First-principles data

compound & symmetry & functional & near-Fermi-level density of states (DOS, window half-width ≈ 0.2 eV) [states/eV per atom] \\
\hline
Ni2SiGe & Pmc21 & PBEsol & 0.307 \\